First-principles data

Compound & Space group & Method & Unit-cell parameter a [angstrom] & Density ρ [g/cc] & Mean nearest-neighbour (NN) spacing [angstrom] & min. Ti–1NN distance [angstrom] & Longest Ti–neighbour distance in the first coordination sphere [angstrom] & measured \\
\hline
TiFe & Pm$\bar{3}$m & DFT-PBE & 2.954 & 6.681 & 2.558 & 2.558 & 2.558 & a = 2.979 Å, density = 6.5 g/cm³ (298 K, as-cast) \\